| formula | system | method | remark | reaction enthalpy at 298 K [eV] |
|---|---|---|---|---|
| reaction AlH3(N(CH3)3)(g) + RuO4(g) → RuAl(s) + 1/6 N(CH3)3(g) + 5/6 CH3NCH2(g) + 5/6 CO(g) + 19/6 H2O(g) | - | CCSD(T) with measured sublimation enthalpies and rev-vdW-DF2's formation energy of the solid | - | -7.07 |
| reaction MoOCl4(g) + 5/3 Si3H8(g) → MoSi2(s) + 2 SiCl2(g) + SiO(g) + 20/3 H2(g) | - | CCSD(T) with measured sublimation enthalpies and rev-vdW-DF2's formation energy of the solid | - | -2.10 |
| reaction Ru(C6H6)(tmm)(g) + 8 N2O(g) → Ru(s) + C6H6(g) + 4 CO2(g) + 3 H2(g) + 8 N2(g) | tmm: trimethylenemethane | ωB97M-V with measured sublimation enthalpies | this method missed its lab check | -25.99 |
| reaction MoBr4(g) + SiH4(g) → Mo(s) + SiBr4(g) + 2 H2(g) | - | ωB97M-V with measured sublimation enthalpies | this method missed its lab check | -3.28 |